Calculated properties

At the PBEsol level, Ga3PNSb (P3m1) (remark: doubtful) shows a DOS near EF (about ±0.2 eV) of 0.189 states/eV per atom.